Calculated properties

Task: estimate the r²SCAN result for CoRh6Pt (space group P4/mmm).
Answer: Co–Rh nearest-neighbor distance 2.64 Å, d_NN(Rh–Rh) 2.64 Å and Rh–Pt nearest-neighbor distance 2.69 Å